Compound & Case & Functional & Remark & Result \\
\hline
Hf₀.₅Zr₀.₅O₂ in the polar orthorhombic Pca2_1 structure with Y replacing 6.25% and Ge replacing 3.12% of the cations, charge-balanced by vacancies on 1.56% of the O sites & zero stress, single Zr₁₅Hf₁₄Y₂GeO₆₃ SQS, single domain, axis 1 ∥ long axis, axis 3 ∥ P (fluorite reference) & DFT (PBEsol) & not checked against measurements; functionals disagree widely & piezoelectric charge coefficient (d33) -2.0 pm/V; effective thin-film piezoelectric constant d33,f, clamped in plane, along c -3.59 pm/V \\
polar orthorhombic (Pca21) ZrO2 with Ga on 6.25% of the cation sites, Sc on 6.25% of the cation sites and compensating vacancies on 3.12% of the O sites & stress-free, one quasi-random Zr28Ga2Sc2O62 cell, single domain, axis 1 the long one and 3 along the polarization as counted from fluorite & DFT-LDA & not checked against measurements; the polar phase is strongly distorted; uncertain, as one strain is very soft; functionals disagree widely & piezoelectric charge coefficient (d33) -23.8 pm/V \\
ZrO₂ in the polar orthorhombic Pca2_1 structure with Al replacing 6.25% and Ga replacing 6.25% of the cations, charge-balanced by vacancies on 3.12% of the O sites & zero stress, single Zr₂₈Al₂Ga₂O₆₂ SQS, single domain, axis 1 ∥ long axis, axis 3 ∥ P (fluorite reference) & r2SCAN meta-GGA & not checked against measurements; the polar phase is strongly distorted & piezoelectric charge coefficient (d33) -1.6 pm/V; piezoelectric charge coefficient (d31) -1.2 pm/V; piezoelectric charge coefficient (d32) -3.1 pm/V; piezoelectric charge coefficient (d15) -3.1 pm/V; piezoelectric charge coefficient (d24) 12.8 pm/V; effective thin-film piezoelectric constant d33,f, clamped in plane, along c -3.09 pm/V \\
wurtzite GaN with Zn on 18.8% of the cation sites and compensating vacancies on 6.25% of the N sites & stress-free, one quasi-random Ga39Zn9N45 cell, single domain & HSE06 hybrid DFT & the same calculation in r2SCAN+rVV10 missed its lab check & piezoelectric charge coefficient (d33) 3.7 pm/V; piezoelectric charge coefficient (d31) -1.9 pm/V; piezoelectric charge coefficient (d15) -3.5 pm/V; effective thin-film piezoelectric constant d33,f, clamped in plane, along c 2.63 pm/V \\
wurtzite Al₀.₆₇Sc₀.₃₃N with germanium substituted on 12.5% of cation sites and a compensating cation-vacancy concentration of 4.17% of cation sites & zero stress, single Al₂₄Sc₁₆Ge₆N₄₈ SQS, monodomain state & DFT-LDA & the same calculation in r2SCAN+rVV10 missed its lab check & piezoelectric charge coefficient (d33) 22.1 pm/V; piezoelectric charge coefficient (d31) -7.4 pm/V; piezoelectric charge coefficient (d15) -3.2 pm/V; effective thin-film piezoelectric constant d33,f, clamped in plane, along c 13.23 pm/V \\
polar orthorhombic (Pca21) HfO₂ with Lu on 6.25% of the cation sites and compensating vacancies on 1.56% of the O sites & zero stress, single Hf₃₀Lu₂O₆₃ SQS, single domain, axis 1 ∥ long axis, axis 3 ∥ P (fluorite reference) & DFT-LDA & not checked against measurements & piezoelectric charge coefficient (d33) -2.4 pm/V; piezoelectric charge coefficient (d31) -0.9 pm/V; piezoelectric charge coefficient (d32) -1.9 pm/V; piezoelectric charge coefficient (d15) -1.2 pm/V; piezoelectric charge coefficient (d24) 7.6 pm/V; effective thin-film piezoelectric constant d33,f, clamped in plane, along c -3.39 pm/V \\
wurtzite Ga₀.₇₅Sc₀.₂₅N with 16.7% Lu on the cation sublattice & zero stress, single Ga₂₈Sc₁₂Lu₈N₄₈ SQS, monodomain state & DFT (PBEsol) & the same calculation in r2SCAN+rVV10 missed its lab check & piezoelectric charge coefficient (d33) 27.0 pm/V; piezoelectric charge coefficient (d31) -10.0 pm/V; piezoelectric charge coefficient (d15) -3.3 pm/V; effective thin-film piezoelectric constant d33,f, clamped in plane, along c 13.14 pm/V \\
Si/C co-substituted wurtzite AlN (4.17% of cation sites Si, 4.17% of anion sites C) & zero stress, single Al₄₆Si₂C₂N₄₆ SQS, monodomain state & DFT (PBEsol) & the same calculation in r2SCAN+rVV10 missed its lab check & piezoelectric charge coefficient (d33) 6.0 pm/V; piezoelectric charge coefficient (d31) -2.5 pm/V; piezoelectric charge coefficient (d15) -3.0 pm/V; effective thin-film piezoelectric constant d33,f, clamped in plane, along c 4.52 pm/V \\
wurtzite-structure AlN containing 8.33 at.% strontium and 8.33 at.% tin relative to total cations & zero stress, single Al₄₀Sr₄Sn₄N₄₈ SQS, monodomain state & r²SCAN+rVV10 & this method missed its lab check & piezoelectric charge coefficient (d33) 6.0 pm/V; piezoelectric charge coefficient (d31) -2.6 pm/V; piezoelectric charge coefficient (d15) -4.3 pm/V; effective thin-film piezoelectric constant d33,f, clamped in plane, along c 4.20 pm/V \\
polar orthorhombic (Pca21) HfO₂ with B on 6.25% of the cation sites and compensating vacancies on 1.56% of the O sites & zero stress, single Hf₃₀B₂O₆₃ SQS, single domain, axis 1 ∥ long axis, axis 3 ∥ P (fluorite reference) & r2SCAN meta-GGA & not checked against measurements & piezoelectric charge coefficient (d33) -1.7 pm/V; piezoelectric charge coefficient (d31) -3.7 pm/V; piezoelectric charge coefficient (d32) -2.2 pm/V; piezoelectric charge coefficient (d15) -1.8 pm/V; piezoelectric charge coefficient (d24) 5.9 pm/V; effective thin-film piezoelectric constant d33,f, clamped in plane, along c -3.34 pm/V \\
wurtzite Ga0.75Sc0.25N with Al on 50% of the cation sites & stress-free, one quasi-random Al24Sc12Ga12N48 cell, single domain & HSE06 hybrid DFT & the same calculation in r2SCAN+rVV10 missed its lab check & piezoelectric charge coefficient (d33) 12.1 pm/V; piezoelectric charge coefficient (d31) -4.5 pm/V; piezoelectric charge coefficient (d15) -2.7 pm/V; effective thin-film piezoelectric constant d33,f, clamped in plane, along c 7.68 pm/V \\
wurtzite-structure AlN containing 8.33 at.% beryllium and 8.33 at.% zirconium relative to total cations & zero stress, single Al₄₀Be₄Zr₄N₄₈ SQS, monodomain state & DFT (PBEsol) & the same calculation in r2SCAN+rVV10 missed its lab check & piezoelectric charge coefficient (d33) 10.9 pm/V; piezoelectric charge coefficient (d31) -4.2 pm/V; piezoelectric charge coefficient (d15) -3.2 pm/V; effective thin-film piezoelectric constant d33,f, clamped in plane, along c 7.43 pm/V \\
wurtzite Al0.67Sc0.33N with La on 8.33% of the cation sites & stress-free, one quasi-random Al28Sc16La4N48 cell, single domain & r²SCAN+rVV10 & this method missed its lab check & piezoelectric charge coefficient (d33) 20.1 pm/V; piezoelectric charge coefficient (d31) -7.8 pm/V; piezoelectric charge coefficient (d15) -5.4 pm/V; effective thin-film piezoelectric constant d33,f, clamped in plane, along c 11.23 pm/V \\
wurtzite AlN with 45.8% Sc on the cation sublattice & zero stress, single Al₂₆Sc₂₂N₄₈ SQS, monodomain state & HSE06 hybrid DFT & uncertain, as one strain is very soft; functionals disagree widely & piezoelectric charge coefficient (d33) 70.1 pm/V \\
wurtzite-structure AlN containing 4.17 at.% magnesium and 4.17 at.% silicon relative to total cations & zero stress, single Al₄₄Mg₂Si₂N₄₈ SQS, monodomain state & DFT (PBEsol) & the same calculation in r2SCAN+rVV10 missed its lab check & piezoelectric charge coefficient (d33) 6.1 pm/V; piezoelectric charge coefficient (d31) -2.5 pm/V; piezoelectric charge coefficient (d15) -3.2 pm/V; effective thin-film piezoelectric constant d33,f, clamped in plane, along c 4.53 pm/V \\
Mg/O co-substituted wurtzite Al₀.₆₇Sc₀.₃₃N (4.17% of cation sites Mg, 4.17% of anion sites O) & zero stress, single Al₃₀Sc₁₆Mg₂N₄₆O₂ SQS, monodomain state & r²SCAN+rVV10 & this method missed its lab check & piezoelectric charge coefficient (d33) 30.9 pm/V; piezoelectric charge coefficient (d31) -10.8 pm/V; piezoelectric charge coefficient (d15) -2.2 pm/V; effective thin-film piezoelectric constant d33,f, clamped in plane, along c 15.38 pm/V \\
wurtzite-structure GaN containing 16.7 at.% calcium and 16.7 at.% hafnium relative to total cations & zero stress, single Ga₃₂Ca₈Hf₈N₄₈ SQS, monodomain state & DFT-LDA & the same calculation in r2SCAN+rVV10 missed its lab check & piezoelectric charge coefficient (d33) 12.6 pm/V; piezoelectric charge coefficient (d31) -5.5 pm/V; piezoelectric charge coefficient (d15) -4.9 pm/V; effective thin-film piezoelectric constant d33,f, clamped in plane, along c 6.80 pm/V \\
polar o-Hf₀.₅Zr₀.₅O₂ co-doped on the cation sublattice with In (12.5%) and Ta (12.5%) & zero stress, single Hf₁₂Zr₁₂In₄Ta₄O₆₄ SQS, single domain, axis 1 ∥ long axis, axis 3 ∥ P (fluorite reference) & HSE06 hybrid DFT & not checked against measurements & piezoelectric charge coefficient (d33) -2.4 pm/V; piezoelectric charge coefficient (d31) -10.3 pm/V; piezoelectric charge coefficient (d32) -1.0 pm/V; piezoelectric charge coefficient (d15) -6.7 pm/V; piezoelectric charge coefficient (d24) 5.4 pm/V; effective thin-film piezoelectric constant d33,f, clamped in plane, along c -4.55 pm/V \\
wurtzite GaN with 16.7% Sb on the cation sublattice & zero stress, single Ga₄₀Sb₈N₄₈ SQS, monodomain state & DFT (PBEsol) & the same calculation in r2SCAN+rVV10 missed its lab check; the gap is narrow, which makes responses unsure & piezoelectric charge coefficient (d33) 0.5 pm/V; piezoelectric charge coefficient (d31) -0.2 pm/V; piezoelectric charge coefficient (d15) -3.5 pm/V; effective thin-film piezoelectric constant d33,f, clamped in plane, along c 0.33 pm/V \\
polar orthorhombic HfO₂ with Si substituting for 3.12% of the cations & zero stress, single Hf₃₁SiO₆₄ SQS, single domain, axis 1 ∥ long axis, axis 3 ∥ P (fluorite reference) & r²SCAN+rVV10 & not checked against measurements & piezoelectric charge coefficient (d33) -2.1 pm/V; piezoelectric charge coefficient (d31) -4.5 pm/V; piezoelectric charge coefficient (d32) -1.7 pm/V; piezoelectric charge coefficient (d15) -4.8 pm/V; piezoelectric charge coefficient (d24) 11.6 pm/V; effective thin-film piezoelectric constant d33,f, clamped in plane, along c -3.74 pm/V \\
wurtzite AlN with 83.3% Ga on the cation sublattice & zero stress, single Ga₄₀Al₈N₄₈ SQS, monodomain state & HSE06 hybrid DFT & the same calculation in r2SCAN+rVV10 missed its lab check & piezoelectric charge coefficient (d33) 2.9 pm/V; piezoelectric charge coefficient (d31) -1.4 pm/V; piezoelectric charge coefficient (d15) -3.0 pm/V; effective thin-film piezoelectric constant d33,f, clamped in plane, along c 2.15 pm/V \\
wurtzite-structure Al₀.₇₅Sc₀.₂₅N containing 8.33 at.% calcium and 8.33 at.% zirconium relative to total cations & zero stress, single Al₂₈Sc₁₂Zr₄Ca₄N₄₈ SQS, monodomain state & HSE06 hybrid DFT & the same calculation in r2SCAN+rVV10 missed its lab check & piezoelectric charge coefficient (d33) 28.5 pm/V; piezoelectric charge coefficient (d31) -10.4 pm/V; piezoelectric charge coefficient (d15) -2.8 pm/V; effective thin-film piezoelectric constant d33,f, clamped in plane, along c 14.13 pm/V \\
polar o-Hf₀.₅Zr₀.₅O₂ co-doped on the cation sublattice with Al (6.25%) and W (3.12%) & zero stress, single Zr₁₅Hf₁₄Al₂WO₆₄ SQS, single domain, axis 1 ∥ long axis, axis 3 ∥ P (fluorite reference) & r²SCAN+rVV10 & not checked against measurements; uncertain, as one strain is very soft & piezoelectric charge coefficient (d33) -2.8 pm/V; piezoelectric charge coefficient (d31) -7.2 pm/V; piezoelectric charge coefficient (d32) -2.3 pm/V; piezoelectric charge coefficient (d15) -6.1 pm/V; piezoelectric charge coefficient (d24) 8.7 pm/V \\
polar orthorhombic (Pca21) HfO₂ with Ba on 6.25% of the cation sites and compensating vacancies on 3.12% of the O sites & zero stress, single Hf₃₀Ba₂O₆₂ SQS, single domain, axis 1 ∥ long axis, axis 3 ∥ P (fluorite reference) & DFT (PBEsol) & not checked against measurements & piezoelectric charge coefficient (d33) -2.4 pm/V; piezoelectric charge coefficient (d31) -2.5 pm/V; piezoelectric charge coefficient (d32) -3.8 pm/V; piezoelectric charge coefficient (d15) -4.4 pm/V; piezoelectric charge coefficient (d24) 5.3 pm/V; effective thin-film piezoelectric constant d33,f, clamped in plane, along c -4.35 pm/V \\
polar orthorhombic (Pca21) Hf0.5Zr0.5O2 with Sc on 6.25% of the cation sites, compensating vacancies on 1.56% of the O sites and uncompensated vacancies on 1.56% of the O sites & stress-free, one quasi-random Hf15Zr15Sc2O62 cell, single domain, axis 1 the long one and 3 along the polarization as counted from fluorite & HSE06 hybrid DFT & not checked against measurements & piezoelectric charge coefficient (d33) -1.8 pm/V; piezoelectric charge coefficient (d31) -3.6 pm/V; piezoelectric charge coefficient (d32) -1.8 pm/V; piezoelectric charge coefficient (d15) -3.7 pm/V; piezoelectric charge coefficient (d24) 6.0 pm/V; effective thin-film piezoelectric constant d33,f, clamped in plane, along c -3.32 pm/V \\
wurtzite-structure ZnO containing 8.33 at.% lithium and 8.33 at.% scandium relative to total cations & zero stress, single Zn₄₀Li₄Sc₄O₄₈ SQS, monodomain state & HSE06 hybrid DFT & the same calculation in r2SCAN+rVV10 missed its lab check & piezoelectric charge coefficient (d33) 14.4 pm/V; piezoelectric charge coefficient (d31) -6.2 pm/V; piezoelectric charge coefficient (d15) -9.0 pm/V; effective thin-film piezoelectric constant d33,f, clamped in plane, along c 7.33 pm/V \\
polar orthorhombic ZrO₂ with Sn substituting for 18.8% of the cations & zero stress, single Zr₂₆Sn₆O₆₄ SQS, single domain, axis 1 ∥ long axis, axis 3 ∥ P (fluorite reference) & r²SCAN+rVV10 & not checked against measurements; uncertain, as one strain is very soft & piezoelectric charge coefficient (d33) -6.6 pm/V; piezoelectric charge coefficient (d31) -17.2 pm/V; piezoelectric charge coefficient (d32) -1.6 pm/V; piezoelectric charge coefficient (d15) -9.7 pm/V; piezoelectric charge coefficient (d24) 4.2 pm/V \\
wurtzite-structure AlN containing 4.17 at.% gallium and 4.17 at.% lanthanum relative to total cations & zero stress, single Al₄₄Ga₂La₂N₄₈ SQS, monodomain state & r2SCAN meta-GGA & the same calculation in r2SCAN+rVV10 missed its lab check & piezoelectric charge coefficient (d33) 5.3 pm/V; piezoelectric charge coefficient (d31) -2.2 pm/V; piezoelectric charge coefficient (d15) -3.8 pm/V; effective thin-film piezoelectric constant d33,f, clamped in plane, along c 3.97 pm/V \\
polar orthorhombic (Pca21) Hf₀.₅Zr₀.₅O₂ with Ho on 6.25% of the cation sites and compensating vacancies on 1.56% of the O sites & zero stress, single Hf₁₅Zr₁₅Ho₂O₆₃ SQS, single domain, axis 1 ∥ long axis, axis 3 ∥ P (fluorite reference) & DFT (PBEsol) & not checked against measurements & piezoelectric charge coefficient (d33) -2.2 pm/V; piezoelectric charge coefficient (d31) -1.6 pm/V; piezoelectric charge coefficient (d32) -2.6 pm/V; piezoelectric charge coefficient (d15) -2.4 pm/V; piezoelectric charge coefficient (d24) 8.6 pm/V; effective thin-film piezoelectric constant d33,f, clamped in plane, along c -3.66 pm/V \\
wurtzite Al₀.₇₅Sc₀.₂₅N with 8.33% Y on the cation sublattice & zero stress, single Al₃₂Sc₁₂Y₄N₄₈ SQS, monodomain state & r²SCAN+rVV10 & this method missed its lab check & piezoelectric charge coefficient (d33) 18.8 pm/V; piezoelectric charge coefficient (d31) -7.1 pm/V; piezoelectric charge coefficient (d15) -3.2 pm/V; effective thin-film piezoelectric constant d33,f, clamped in plane, along c 10.62 pm/V \\
wurtzite Al₀.₆₇Sc₀.₃₃N with 12.5% Lu on the cation sublattice & zero stress, single Al₂₆Sc₁₆Lu₆N₄₈ SQS, monodomain state & r2SCAN meta-GGA & the same calculation in r2SCAN+rVV10 missed its lab check & piezoelectric charge coefficient (d33) 35.3 pm/V; piezoelectric charge coefficient (d31) -12.7 pm/V; piezoelectric charge coefficient (d15) -1.9 pm/V; effective thin-film piezoelectric constant d33,f, clamped in plane, along c 16.19 pm/V \\
polar orthorhombic (Pca21) ZrO2 with Cd on 6.25% of the cation sites and compensating vacancies on 3.12% of the O sites & stress-free, one quasi-random Zr30Cd2O62 cell, single domain, axis 1 the long one and 3 along the polarization as counted from fluorite & r2SCAN meta-GGA & not checked against measurements & piezoelectric charge coefficient (d33) -1.0 pm/V; piezoelectric charge coefficient (d31) -2.4 pm/V; piezoelectric charge coefficient (d32) -3.5 pm/V; piezoelectric charge coefficient (d15) -2.6 pm/V; piezoelectric charge coefficient (d24) 8.1 pm/V; effective thin-film piezoelectric constant d33,f, clamped in plane, along c -2.91 pm/V \\